Simulation summary

* bixbyite Y2O3, Mn_{i} defect: DD-RSH-CAM nearest-neighbour Mn–O distance, charge state -2 1.85 angstrom, nearest-neighbour Mn–O distance, charge state -3 1.84 angstrom